DFT results

the dissociative attachment process e + YF3 → F⁻ + YF2 in the gas phase was studied in CCSD(T)//ωB97X-D3(BJ) (remark: not checked against measurements), where its thermochemical threshold Eth(0 K) equals 3.36 eV. the gas-phase ion-pair formation e⁻ + MoCl2(OEt) → MoCl(OEt)⁺ + Cl⁻ + e⁻ was studied in B2GP-PLYP-D3(BJ)//ωB97X-D3(BJ) (remark: not checked against measurements), where its thermochemical threshold Eth(0 K) equals 7.93 eV. the gas-phase dissociative ionization e⁻ + BH3(SMe2) → BH2(SMe2) + H⁺ + 2 e⁻ was studied in r²SCAN-D4//ωB97X-D3(BJ) (remark: not checked against measurements), where its thermochemical threshold Eth(0 K) equals 17.39 eV. the process e⁻ + AlCl3(OH2) → AlCl3⁻ + H2O (DEA, gas phase) was studied in r²SCAN-D4//ωB97X-D3(BJ) (remark: not checked against measurements), where its thermochemical threshold Eth(0 K) equals -0.33 eV. Within ωB97M-V//ωB97X-D3(BJ), the gas-phase ion-pair formation e⁻ + RuO2H → RuO2⁺ + H⁻ + e⁻ (remark: not checked against measurements) is found to have a thermochemical threshold Eth(0 K) of 11.75 eV. the gas-phase dissociative ionization e⁻ + CH2NH2 → CH2=NH⁺ + H + 2 e⁻ (parent molecule: aminomethyl radical) was studied in PBE0-D3(BJ)//ωB97X-D3(BJ) (remark: not checked against measurements), where its thermochemical threshold Eth(0 K) equals 11.44 eV. Within B2GP-PLYP-D3(BJ)//ωB97X-D3(BJ), the gas-phase ion-pair dissociation e⁻ + RuOF3 → RuOF2⁺ + F⁻ + e⁻ (remark: not checked against measurements; a ground state's spin is unsure) is found to have a thermochemical threshold Eth(0 K) of 10.43 eV. the gas-phase dissociative ionization e⁻ + Sb(OH)2 → Sb(OH)⁺ + OH + 2 e⁻ was studied in B2GP-PLYP-D3(BJ)//ωB97X-D3(BJ) (remark: not checked against measurements), where its thermochemical threshold Eth(0 K) equals 11.30 eV. the gas-phase ion-pair formation e⁻ + TeCl(OMe) → TeCl⁻ + OCH3⁺ (rearranged) + e⁻ was studied in CCSD(T)//ωB97X-D3(BJ) (remark: not checked against measurements), where its thermochemical threshold Eth(0 K) equals 7.12 eV. the gas-phase dissociative ionization e⁻ + GeCl2(OEt) → GeCl(OEt) + Cl⁺ + 2 e⁻ was studied in r²SCAN-D4//ωB97X-D3(BJ) (remark: not checked against measurements), where its thermochemical threshold Eth(0 K) equals 15.08 eV. the gas-phase ion-pair formation e⁻ + AlMeBr → AlMe⁺ + Br⁻ + e⁻ was studied in B2GP-PLYP-D3(BJ)//ωB97X-D3(BJ) (remark: not checked against measurements), where its thermochemical threshold Eth(0 K) equals 7.40 eV. the gas-phase dissociative ionization e⁻ + InMeF → InMe⁺ + F + 2 e⁻ was studied in r²SCAN-D4//ωB97X-D3(BJ) (remark: not checked against measurements), where its thermochemical threshold Eth(0 K) equals 11.13 eV. the gas-phase dissociative ionization e⁻ + Htriaz → (CH3)2CHNNNH + iPr⁺ + 2 e⁻ (parent molecule: 1,3-diisopropyltriazene) was studied in PBE0-D3(BJ)//ωB97X-D3(BJ), where its thermochemical threshold Eth(0 K) equals 10.42 eV. the process e⁻ + C2H5Cl → CH2Cl⁻ + CH3 (DEA, gas phase) (parent molecule: chloroethane) was studied in r²SCAN-D4//ωB97X-D3(BJ) (remark: not checked against measurements), where its thermochemical threshold Eth(0 K) equals 2.95 eV. the gas-phase ion-pair dissociation e⁻ + ReI4 → ReI3⁺ + I⁻ + e⁻ was studied in B2GP-PLYP-D3(BJ)//ωB97X-D3(BJ) (remark: not checked against measurements), where its thermochemical threshold Eth(0 K) equals 7.02 eV. Within B2GP-PLYP-D3(BJ)//ωB97X-D3(BJ), the gas-phase dissociative electron attachment e⁻ + ZnCl(dmp) → Zn(dmp) + Cl⁻ (dmp: 3-dimethylaminopropyl) (remark: not checked against measurements) is found to have a thermochemical threshold Eth(0 K) of 1.37 eV. the gas-phase dissociative ionization e⁻ + CHF2Br → CF2Br⁺ + H + 2 e⁻ was studied in ωB97M-V//ωB97X-D3(BJ), where its thermochemical threshold Eth(0 K) equals 12.53 eV. the gas-phase dissociative ionization e⁻ + Si(O)HMe → Si(O)Me⁺ + H + 2 e⁻ was studied in ωB97M-V//ωB97X-D3(BJ) (remark: not checked against measurements), where its thermochemical threshold Eth(0 K) equals 11.67 eV. the reaction RhClBr(g) + e⁻ → RhCl⁺(g) + Br(g) + 2e⁻ was studied in r²SCAN-D4//ωB97X-D3(BJ) (remark: not checked against measurements), where its thermochemical threshold Eth(0 K) equals 11.77 eV. Within ωB97M-V//ωB97X-D3(BJ), the gas-phase dissociative ionization e⁻ + MoCl5(NHtBu) → MoCl5 + NHtBu⁺ (rearranged) + 2 e⁻ (remark: not checked against measurements; the neutral has a lower form) is found to have a thermochemical threshold Eth(0 K) of 6.10 eV. the gas-phase dissociative electron attachment e⁻ + SnH2(PMe3) → SnH(PMe3) + H⁻ was studied in B2GP-PLYP-D3(BJ)//ωB97X-D3(BJ) (remark: not checked against measurements), where its thermochemical threshold Eth(0 K) equals 2.09 eV. Within B2GP-PLYP-D3(BJ)//ωB97X-D3(BJ), the dissociative attachment process e + WOBr2 → O⁻ + WBr2 in the gas phase (remark: not checked against measurements; a ground state's spin is unsure) is found to have a thermochemical threshold Eth(0 K) of 6.54 eV. the gas-phase dissociative electron attachment e⁻ + Ru(acac)(cod) → Ru(cod)⁻ + acac (acac: acetylacetonato, cod: 1,5-cyclooctadiene) was studied in r²SCAN-D4//ωB97X-D3(BJ) (remark: not checked against measurements), where its thermochemical threshold Eth(0 K) equals 4.13 eV. Within ωB97M-V//ωB97X-D3(BJ), the gas-phase dissociative electron attachment e⁻ + SnH3(iPr) → SnH2(iPr)⁻ + H (remark: not checked against measurements) is found to have a thermochemical threshold Eth(0 K) of 1.42 eV.